DFT results

We ran r2SCAN meta-GGA on Mn substituting for Pd in MnP-type PdSi [Pnma] (1 in 16) and found that its substitution energy E_sub is 0.7 eV. We ran HSE06 hybrid DFT on the (11-20) face of Ga2SrSi2 [P-3m1] (8.4 Å thick film) and found that its valence band maximum below the vacuum level is 3.4 eV. We ran optB88-vdW on a neutral vacancy on the Zn sublattice in ZnRh2Sr3 [R-3c] (24-atom supercell) and found that its DOS within ~0.4 eV of E_F is 0.601 states/eV per atom. When a (100) film of YCu2Si2 (about 8 Å thick) is calculated with r2SCAN meta-GGA, the DOS within ~0.2 eV of E_F is 0.374 states/eV per atom.